First-principles data

Within HSE06, the fluorine-gallium pair (F_O–Ga_Al) in theta-aluminum(III) oxide (charge 0, spin 1/2, on the Al site with 4 O at a mean 1.77 Å and the O site with 3 Al at a mean 1.83 Å, about Cs symmetry, nucleus: O with 3 Al at 1.77 to 1.88 Å, 3.46 Å from the atom with the most spin, mean of 2 alike) (remark: this charge is never the stable one) is found to have a local p-channel spin population (PAW-sphere projection) of 0.003 electrons.
An ordered monolayer of the phosphonic acid C18H39O3P (R-PO(OH)2 → RPO3* + H2, R = octadecyl) on pristine (111) facet of Al (4.84 molecules per nm², 1 per cell) was studied in r2SCAN+rVV10 on rev-vdW-DF2 geometries (remark: not checked against measurements; a thicker slab binds a little more weakly; the molecules pull a cation off the surface, and may etch it), where its reaction energy per molecule relative to the uncoated surface and gas-phase molecules (negative = favorable) equals -5.41 eV.
[Pd(C3H4N2)2(H2O)2]2+ (solvent: water) (square planar, singlet, ligand bound by 2 ring N, protonated at ring N ×2; ligand, in any protonation state: pyrazole) was studied in ωB97M-V/SMD//B3LYP-D4 with no outer waters, where its Wiberg bond order between palladium and the coordinated ring nitrogen equals 0.46 and its Pd–OH2 Wiberg bond index equals 0.26.
The beryllium-beryllium pair (Be_Si–Be_Si) in 4H-carborundum (in its lowest form at each charge) was studied in DD-r2SCAN (remark: not checked against measurements), where its lowest principal value of the force dipole tensor at defect charge q = -1, Fermi level at the top of the valence band (positive when it dilates the crystal) equals -5.2 eV, its elastic dipole tensor, middle principal component, q = -1, EF at VBM, positive if the defect expands the lattice equals -0.7 eV and its maximum eigenvalue of the elastic dipole tensor Pij for q = -1 and EF = E_VBM (positive = expansive) equals 6.2 eV.
Within PBEsol on r2SCAN geometries, vacancy-mediated migration of osmium in hexagonal hafnium diboride in P6/mmm, no. 191 (on Hf's site, paired with a vacancy of Hf) (remark: not checked against measurements; may not be converged with the cell's size) is found to have a binding energy of the solute–vacancy pair (positive values mean binding) of 0.88 eV.
CH3CH2CH2CH3 on the Al/Cu-terminated (101) facet of the θ phase of CuAl2 was studied in r2SCAN+rVV10//rev-vdW-DF2 (remark: the same calculation in rev-vdW-DF2 missed its lab check on binding energies), where its harmonic-oscillator adsorption free energy at 10 Pa, 200 °C equals 0.76 eV, its harmonic-oscillator adsorption free energy at 10 Pa, 300 °C equals 0.98 eV and its harmonic-oscillator adsorption free energy at 10 Pa, 400 °C equals 1.19 eV.
Within HSE06, Nb on Si's site in zinc-blende SiGe in F-43m (an ordered alloy, charge -1, spin 1, about Td symmetry, nucleus: Nb with 4 Ge at 2.53 Å, part of the defect and with the most spin) (remark: transition-metal guests' couplings missed their lab check; much of the isotropic part may be the PAW potential's error; the PAW potential put a test molecule's isotropic part far off; the orbital term is left out, and may be large) is found to have a ⁹³Nb principal hyperfine coupling constant of smallest magnitude of -47.8 MHz, an intermediate-magnitude ⁹³Nb A-tensor eigenvalue of -47.8 MHz, a ⁹³Nb principal hyperfine coupling constant of largest magnitude of -47.8 MHz and a core spin-polarization correction to the Fermi-contact hyperfine parameter a_iso of ⁹³Nb of -31.8 MHz.
The band of the Si-O stretch of O bonded to Hf and Si (mixed with the Hf-O stretch of O bonded to Hf and Si; one mode per cell) at the reacting site before the step O-HfCl3* + H2Se → O-HfCl2(SeH)* + HCl (earlier: HfCl4 binds at O-H and loses Cl as HCl) on α-cristobalite SiO2(101) with a single-silanol density of 4.9 nm⁻² (1.6 nm² cell) was studied in rev-vdW-DF2, where its average bond length for the stretching mode equals 1.631 Å.
A vanadium substitutional on silicon in β-trisilicon tetranitride in P63/m, no. 176 (charge -1, spin 1, about Cs symmetry, nucleus: V with 4 N at 1.88 to 1.94 Å, part of the defect and with the most spin) was studied in PBEsol on HSE06 geometries (remark: transition-metal guests' couplings missed their lab check; the orbital term is left out, and may be large), where its A_iso(⁵¹V) equals -84.0 MHz and its dipolar ⁵¹V hyperfine coupling T (A∥ = a_iso + 2T) equals -20.7 MHz.
The nitrogen-nitrogen pair (N_O–N_O) in rock-salt magnesium monoxide (charge +3, spin 1/2, about C2v symmetry, nucleus: Mg with 4 O at 1.89 to 2.11 Å and 2 N at 1.98 to 2.54 Å, 2.54 Å from the atom with the most spin, mean of 2 alike) was studied in DD-PBE0 on HSE06 geometries, where its ²⁵Mg nuclear quadrupole coupling constant equals -6.00 MHz and its atomic spin population (Voronoi partitioning) equals 0.024 electrons.
Within r2SCAN, the orthorhombic hafnium disilicide (100) surface in Cmcm, no. 63 (C49 structure, axes c < a < b, 16.5 Å slab, relaxed in the 1×1 cell, a cut that shares one atomic plane's atoms between the two sides, with 1 Hf and 1 Si per cell outermost on one side and 1 Hf and 3 Si per cell on the other, on the side cut with 1 Hf and 3 Si per cell outermost, for the Si atom 0.89 Å below the outermost atom) (remark: r2SCAN probably overstates the clean faces' magnetism) is found to have an outward relaxation relative to the bulk-terminated position of 0.01 Å, an in-plane shift Δr∥ from the bulk lattice site of 0.39 Å, a q_Bader of -0.61 e, a d_min(Si-Si) of 2.326 Å and an atomic magnetic moment of 0.00 μB.
the prereaction adduct in the vapor-phase silylation CoCl2 + SiH2Cl2 → Co(SiHCl2)Cl + HCl (quartet) was studied in PW6B95-D3(BJ)//ωB97X-D3(BJ) (remark: not checked against measurements), where its relative enthalpy ΔH at 298 K (isolated reactants taken as zero) equals -38.9 kJ/mol.
Within harmonic transition-state theory on rev-vdW-DF2, the reaction SiN(CH3)2* → N(CH3)2* + Si* on Ni/Si-terminated NiSi(010) (axes b < a < c) (remark: this method missed its lab check on barriers) is found to have a log10 of the forward rate constant in s⁻¹ at 200 °C of 11.0, a log10 of the forward rate constant in s⁻¹ at 300 °C of 11.4, a log10 of the forward rate constant in s⁻¹ at 400 °C of 11.7 and a lg(k_rev/s⁻¹) at 300 °C, site-normalised, unit coverages of 11.8.
an AbC BaC-stacked antiparallel heterobilayer of CdCl2 on SnSe2 (sites lettered from the bottom, anions in capitals, strained to a common lattice) was studied in HSE06 on r2SCAN+rVV10 geometries (remark: not checked against measurements), where its Ev relative to the top-surface vacuum level (maximum at k = 0.25 × ΓM from Γ) equals -6.474 eV, its wavefunction weight on layer 1 from the bottom at the valence band edge Ev equals 100 %, its wavefunction weight on layer 2 from the bottom at the valence band edge Ev equals 0.00 %, its conduction band minimum at M relative to the top vacuum level equals -5.010 eV, its fraction of the CBM state localized on layer 1 from the bottom equals 99 % and its fraction of the CBM state localized on layer 2 from the bottom equals 1 %.
Within G0W0 from r2SCAN + r2SCAN relaxation energies, a platinum substitutional on aluminum (Pt_Al) in cubic ordered Ga0.25Al0.75P in P-43m, no. 215 (an ordered alloy) (remark: spin-orbit coupling matters here, and is left out; less sure for a partly filled d or f shell; a charge may not be stable; a doubtful quasiparticle; not converged with the cell's size; not checked against measurements) is found to have a trap level Et − Ev (1+/2+) of 0.29 eV.
Within harmonic transition-state theory on optB88-vdW//rev-vdW-DF2, the reaction HCOOH* → CHOH* + O* on Ru(10-15) precovered with 0.6 cymene per nm² (1.69 nm² cell, cymene: p-cymene) (remark: the same calculation in rev-vdW-DF2 missed its lab check on clean surfaces' barriers; the barrier may be far too high, as the path may not begin at the reactant's lowest pose; the search may have missed a lower arrangement of the layer; any barrier to entering the layer is left out) is found to have a log10 of the probability of reaction per impinging gas molecule at 300 °C, provided the layer does not block it of -0.2.
Within rev-vdW-DF2, the band of the bend of SiH bonded to three Si (4 modes per cell) beside the reacting site before the step SiH2Cl2(g) → SiHCl2* + H* (at two neighbouring top atoms (bare Si and bare Si)) on otherwise H-covered Si(111) (1.2 nm² cell) is found to have an intensity-weighted centroid of the harmonic frequencies of 603 cm^-1.
Ge(111), H-capped at every top Ge atom, with Br in place of 4.8 H per nm² (1.25 nm² cell) was studied in RPBE//r2SCAN+rVV10 (remark: r2SCAN+rVV10 missed its lab check on level shifts), where its vacuum-level shift ΔE_vac from the unmodified surface, with the slab-interior potential as reference equals 1.03 eV.
Within r2SCAN, B on Ga's site next to Be on Ga's site in wurtzite GaN in P63mc (in its lowest form at each charge) (remark: not checked against measurements) is found to have an algebraically smallest eigenvalue of Pij, the elastic dipole tensor, in the 0 charge state (positive if the crystal expands) of -22.3 eV, a P2 (q = 0), elastic dipole tensor eigenvalue with P1 ≤ P2 ≤ P3 (positive for expansion) of -22.2 eV and a highest principal component of the elastic dipole tensor, P_max (charge state 0, positive for expansion of the host) of -14.4 eV.
Within PBE0-D3(BJ)//ωB97X-D3(BJ), the product complex in the Ga(SiCl3)F2 + SiCl3F silylation channel of the gas-phase GaF3 + Si2Cl6 reaction (singlet) (remark: not checked against measurements) is found to have a relative enthalpy ΔH at 298 K (isolated reactants taken as zero) of -120.1 kJ/mol.
Within r2SCAN+rVV10, the reaction Ti-O + H2S → Ti-SH + H-O of one molecule with one Ti-O bond in glassy TiO2 (at one 2.08 Å bond picked for a low transition state and for a low product, with the attacked Ti bonded to 5 O, and the leaving O to 2 Ti at an angle of 143° to the bond) (remark: barely checked against measurements; a learned potential made the glass; other bonds change too; probably about 0.2 eV too low, to judge by coupled cluster on molecules; the search is unsure in glasses with a metal; includes the molecule's move from another atom, where it may react more easily; the attacked bond doesn't fully break) is found to have an activation energy Ea from the lowest-energy pre-reaction state at the bond of 0.41 eV.
Within RPBE//rev-vdW-DF2, CH3OH* dissociation to CH3O* + H* on CH2CHCH2/Mo(321) with 2.7 CH2CHCH2 species/nm² (1.11 nm² cell) (remark: the layer rearranges into a higher form than its reference, and a lower one may exist) is found to have a reverse activation energy relative to the separately adsorbed products of 1.62 eV.
Within r2SCAN, the sulfur-titanium pair (S_O–Ti_Hf) in monoclinic hafnium(IV) oxide in P21/c, no. 14 (in its lowest form at each charge) (remark: the supercell may bias an open shell's anisotropy; not checked against measurements) is found to have a biaxial strain coefficient of the formation energy ((001) plane, tensile strain positive) in charge state -2, Fermi energy at the valence-band maximum of -311 meV/% and a first derivative of the defect formation energy with respect to tensile strain, [100] uniaxial stress, q = -2, Fermi level pinned at the top of the valence band of -100 meV/%.
TiAl in P4/mmm (L10 structure, in tension along [110], other stresses relaxed) was studied in r2SCAN (remark: past the first instability in r2SCAN), where its transverse strain ε⊥ orthogonal to [001] and the load under an applied tensile strain of 7.5% equals -0.7 %, its transverse strain ε⊥ orthogonal to [001] and the load under an applied tensile strain of 10% equals -0.8 %, its transverse strain ε⊥ orthogonal to [001] and the load under an applied tensile strain of 12.5% equals -1.0 %, its transverse strain ε⊥ orthogonal to [001] and the load under an applied tensile strain of 13.9% equals -1.0 %, its transverse strain ε⊥ orthogonal to [001] and the load under an applied tensile strain of 15% equals -1.1 % and its transverse strain ε⊥ orthogonal to [001] and the load under an applied tensile strain of 15.6% equals -1.1 %.